crystal & symmetry & system & functional & result \\
\hline
rhombohedral lead tin telluride PbSnTe$_{2}$ & R3m & uniaxial strain ε = -1.2% along [1$\bar{1}$00] & r2SCAN+rVV10 & strain energy E$_{s}$ 0.607 meV/atom; axial stress under uniaxial loading (tensile positive) -0.469 GPa \\
SrIrFeB2 & I-4m2 & - & hybrid DFT (HSE06) & calculated band gap 0.00 eV \\